formula, space group, case, functional, intrinsic resistivity at 300 K [μΩ-cm], measured
ScB2C2, I4/mcm, -, GGA-PBEsol, 19.0, -
RuLaGeN, P4/nmm, -, GGA-PBEsol, 45.9, -
Zr3B4, Immm, -, GGA-PBEsol, 17.1, -
Mg2YSi2, C2/m, -, r²SCAN, 19.4, -
SrLaIr, P3m1, -, r²SCAN, 43.5, -
GaCdZr6, Pm-3, -, GGA-PBEsol, 28.5, -
Co6LiP4, P-6m2, -, GGA-PBEsol, 49.7, -
body-centered cubic Na, -, -2.25% biaxial strain in the (111) plane, r²SCAN, 2.9, unstrained Na (Im-3m): resistivity = 4.2 μΩ cm (DC)
TaZr2C2, C2/c, -, GGA-PBEsol, 23.4, -
RuWTiC, P-6m2, -, r²SCAN, 36.4, -
Al3CuNiZnY3, P-6, -, r²SCAN, 40.8, -
Zn2AuY3, P4/mmm, -, r²SCAN, 45.2, -
AlScGe, I4/mmm, -, GGA-PBEsol, 25.0, -
LaCu2P2, I4/mmm, -, GGA-PBEsol, 30.4, -
Ag2YSi2, I4/mmm, -, r²SCAN, 11.7, -
IrGe2, Pnnm, -, r²SCAN, 28.9, -